First-principles data

| Compound | Space group | Case | Theory | Remark | Result |
|---|---|---|---|---|---|
| monoclinic HfN6Y5 | C2/m | (0 1 0) facet, 5.1 Å film | optB88-vdW | - | density of states within about 0.2 eV of the Fermi level 0.275 states/eV per atom |
| tetragonal AlGaHf | P4/nmm | (1 0 0) facet, 7.7 Å film | r2SCAN+SOC | - | density of states within about 0.2 eV of the Fermi level 0.524 states/eV per atom |
| monoclinic S4Se4Sn3Ta | Pm | sheet, 3 layers | rVV10 | doubtful | density of states within about 0.2 eV of the Fermi level 0.250 states/eV per atom |
| orthorhombic Al6Au2Pd | Immm | (0 0 1) facet, 19.0 Å film | HSEsol+SOC | - | density of states within about 0.2 eV of the Fermi level 0.347 states/eV per atom |
| monoclinic Nb4Pt | C2/m | - | r2SCAN | - | density of states within about 0.2 eV of the Fermi level 0.780 states/eV per atom |
| InBi | Pmmn | (010) surface, 8.5 Å film | HSE06 | - | density of states within about 0.2 eV of the Fermi level 0.555 states/eV per atom |
| hexagonal AuGeLa | P-6m2 | - | PBEsol | - | density of states within about 0.2 eV of the Fermi level 0.703 states/eV per atom; mean Fermi velocity 3.171 10⁵ m/s |
| orthorhombic Sc3Se | Cmcm | (0 0 1) facet, 8.5 Å film | vdW-DF3-opt2 | - | density of states within about 0.2 eV of the Fermi level 1.338 states/eV per atom |
| orthorhombic Nb2C (diniobium carbide) | Pnma | (0 1 0) facet, 4.6 Å film | r2SCAN | - | density of states within about 0.2 eV of the Fermi level 0.505 states/eV per atom |
| trigonal Co3NiRu2 | P3m1 | (11-20) facet, 7.8 Å film | HSEsol | doubtful: the cells may be in different spin or electronic states, so their differences needn't come from the stated change | density of states within about 0.2 eV of the Fermi level 0.385 states/eV per atom; spin polarisation near the Fermi level 2.51 % |
| Mo3Co3Al2 | R32 | (10-10) surface, 4.0 Å film | HSE12s | - | density of states within about 0.2 eV of the Fermi level 0.664 states/eV per atom |
| WRu2Si | P4/mmm | (110) surface, 8.1 Å film | HSE06 | - | density of states within about 0.2 eV of the Fermi level 0.416 states/eV per atom |
| V2RhPd2 | I4/mmm | (001) surface, 9.4 Å film | vdW-DF-cx | - | density of states within about 0.2 eV of the Fermi level 0.725 states/eV per atom |
| monoclinic Ca2Ir2La3 | C2/m | - | PBEsol | - | density of states within about 0.2 eV of the Fermi level 0.771 states/eV per atom |
| rhombohedral ordered Ta1.5Nb1.5Pt | R32 | - | HSE03 | - | density of states within about 0.2 eV of the Fermi level 0.905 states/eV per atom |
| orthorhombic GeIrSr2 | Amm2 | - | r2SCAN+SOC | - | density of states within about 0.2 eV of the Fermi level 0.509 states/eV per atom; mean Fermi velocity 4.235 10⁵ m/s |
| hexagonal AsCoNi | P-62m | (10-10) facet, 10.4 Å film | r2SCAN | - | density of states within about 0.2 eV of the Fermi level 0.889 states/eV per atom |
| Y4PtIn3 | P4/mmm | (110) surface, 7.5 Å film | r2SCAN | - | density of states within about 0.2 eV of the Fermi level 0.783 states/eV per atom |
| monoclinic Fe2Ni4Pt | Cm | (0 1 0) facet, 3.9 Å film | r2SCAN+rVV10 | - | density of states within about 0.2 eV of the Fermi level 0.647 states/eV per atom; spin polarisation near the Fermi level -55.01 %; largest spin moment on one atom 3.291 μB |
| RuCoNi2 | P-6m2 | (11-20) surface, 3.8 Å film | HSE06 | doubtful: the run may have ended in a false, metastable or unconverged electronic or spin state | density of states within about 0.2 eV of the Fermi level 0.304 states/eV per atom; spin polarisation near the Fermi level 10.51 %; largest spin moment on one atom 2.220 μB |
| tetragonal AuCuPd4 | P4/mmm | - | HSE06 | - | density of states within about 0.2 eV of the Fermi level 0.574 states/eV per atom |
| hexagonal N2SSbTi4 | P-6m2 | (11-20) facet, 4.8 Å film | BLYP | - | density of states within about 0.2 eV of the Fermi level 0.658 states/eV per atom |
| hexagonal CuRh3 | P-6m2 | (11-20) facet, 4.0 Å film | PBEsol | - | density of states within about 0.2 eV of the Fermi level 1.625 states/eV per atom |
| Cs2NbCl4I2 | I4/mmm | (100) surface, 3.9 Å film | HSE06 | - | density of states within about 0.2 eV of the Fermi level 0.617 states/eV per atom |